Computed values

Task: estimate the PBEsol result for Cd substituting for Sn in AgCu2Sn (space group P-6m2) (1 in 8).
Answer: DOS near E<sub>F</sub> (about ±0.4 eV) 0.386 states/eV per atom

Task: estimate the r2SCAN result for Fe<sub>3</sub>CoNi<sub>2</sub>(010) (space group C2/m) (film thickness 3.6 Å) (remark: doubtful: it includes the strain energy of another functional's geometry).
Answer: surface formation energy 2.48 J m⁻²